First-principles data

| Compound | Space group | Case | Functional | Calculated band gap [eV] |
|---|---|---|---|---|
| YCl₃ | C2/m | - | optB86b-vdW | 4.46 |
| HfZrSeS₅ | Pm | - | HSE06@PBE | 1.37 |
| HfScZr₂Cu₄Si₈ | I4mm | - | PBE | 0.00 |
| GeSi₃ | R3m | (112̄0) face, H-passivated thin film, t = 3.9 Å | HSE06@PBE | 2.85 |